DFT results

Task: estimate the ωB97M-V//r²SCAN+rVV10 result for the reaction Si-H* + Hf(NEtMe)4 → Si-NEtMe* + HfH(NEtMe)3 (ligand's swap with surface hydrogen) on silicon (100)-(2×1) surface, dimer dangling bonds each saturated by one H (periodic surface cell, 1.18 nm²) (remark: not checked against measurements).
Answer: reactant adsorption energy (negative if bound) -1.01 eV, reaction energy ΔE, separated reactants → separated products 0.31 eV, pre-desorption reaction energy, from separated reactants to adsorbed products -0.77 eV and desorption energy of the gas-phase product 1.08 eV

Q: What does r²SCAN+rVV10 give for the etch step (*O)SiF3 + CF2(g) → SiF3-CF2-*O (CF2 inserting into the Si-O back bond; once the site has reacted with 2 HF) on low-cristobalite SiO2(101) carrying 4.9 single silanol (≡Si–OH) sites per nm² (supercell cross-section 1.63 nm²) (remark: not checked against measurements)?
A: The E_ads of the reactant (negative if bound) is -0.41 eV, the reaction energy from separated reactants to product is -0.89 eV and the reaction energy ΔE at the best site identified (product minus isolated reactants) is -1.07 eV.

Task: estimate the r²SCAN+rVV10 result for the reaction Si2H6(g) → Si2H5* + H* (dissociative adsorption) at the two atoms of one dimer (bare Si and bare Si) on clean Si(001)-2×1, with one Ge atom just under the site (2.36 nm² cell) (remark: not checked against measurements).
Answer: reactant adsorption energy (negative if bound) -0.64 eV and reaction energy relative to the separated reactants -2.57 eV

Q: What does RPBE//r²SCAN+rVV10 give for the reaction MoCl5 → MoCl4* + Cl* (dissociative adsorption) on clean α-Al2O3(0001) surface (periodic surface cell, 1.37 nm²) (remark: not checked against measurements)?
A: The reactant adsorption energy (negative if bound) is -1.97 eV and the ΔE_rxn from the separated reactants to the product, at the most favourable site found is -1.71 eV.

Q: What does rev-vdW-DF2//r²SCAN+rVV10 give for the reaction N-H* + MgCp2 → N-Mg(C5H5)* + CpH (first ligand exchange) on AlN(10-10) surface with every top-layer Al capped by one NH2 and every top-layer N capped by one H (periodic surface cell, 0.93 nm²) (remark: not checked against measurements)?
A: The reactant adsorption energy (negative if bound) is -0.96 eV, the reaction energy ΔE, separated reactants → separated products is 0.13 eV, the energy change from the separated reactants to the separated products, at the energetically preferred site found is -0.21 eV, the pre-desorption reaction energy, from separated reactants to adsorbed products is -0.22 eV and the desorption energy of the gas-phase product is 0.35 eV.

Q: What does HSE06-D3(BJ)//r²SCAN+rVV10 give for the etch step (*N)SnF3 + HF(g) → *NH + SnF4(g) (HF breaking the last Sn-N back bond; once the site has reacted with 2 HF; Sn in place of the reacting Si atom; the site also has a dative bond to *NH; the site also has a dative bond to *NH2) on β-Si3N4(0001) with a mixed termination of 6.0 NH2 nm⁻² and 6.0 NH nm⁻² (supercell cross-section 1.50 nm²) (remark: not checked against measurements)?
A: The E_ads of the reactant (negative if bound) is -0.71 eV, the overall reaction energy (isolated reactants to isolated products) is 1.47 eV, the rxn energy (sep. reactants → sep. products, best site found) is 1.33 eV, the energy change on forming the adsorbed products from the separated reactants is -1.18 eV and the desorption energy E_des of the volatile product is 2.64 eV.

Task: estimate the rev-vdW-DF2//r²SCAN+rVV10 result for the reaction C2H4(g) → C2H4* (addition to dangling bonds; one C atom bonds to each site) at an atom of a step's edge and a top atom bonded to it (bare Si and bare C) on 4H-SiC(000-1) with single-bilayer steps and hydrogen passivation everywhere but the reaction site (periodic surface cell, 2.62 nm²) (remark: not checked against measurements).
Answer: reactant adsorption energy (negative if bound) -0.32 eV and reaction energy relative to the separated reactants -2.29 eV

Task: estimate the ωB97M-V//r²SCAN+rVV10 result for the ligand transfer F* + SiCl2(CH3)2 → Cl* + SiFCl(CH3)2, which hands Cl to the added Al atom (originally bonded to 5 F) on α-AlF3(01-12) + 1 AlF3 (1.92 nm^2 surface supercell) (remark: not checked against measurements).
Answer: reactant adsorption energy before reaction (negative means binding) -0.95 eV, overall reaction energy, separated reactants to separated products -0.17 eV, energy of the adsorbed product state with respect to the separated reactants -1.55 eV and desorption energy of the volatile product 1.38 eV

Task: estimate the RPBE//r²SCAN+rVV10 result for the etch step CH3Cl(g) → CH3 (on 1 Si) + Cl (on 1 Si) (CH3Cl breaking its C-Cl bond) on bare NiSi(010), in the setting Pnma, whose b is the shortest axis (1.13 nm² cell) (remark: not checked against measurements; the surface is metastable, as it has a lower form).
Answer: reactant adsorption energy before reaction (negative means binding) 0.07 eV and reaction energy from the separated reactants to the product -2.11 eV

Task: estimate the rev-vdW-DF2//r²SCAN+rVV10 result for the ligand transfer Cl* + Hacac → acac* + HCl, which hands acac to a top Hf atom (originally bonded to 4 O and 3 Cl) on chlorinated m-HfO2(-111) with 9.2 Cl/nm² (1.31 nm^2 surface supercell) (remark: not checked against measurements; includes the strain of a crowded layer).
Answer: reactant adsorption energy before reaction (negative means binding) -0.48 eV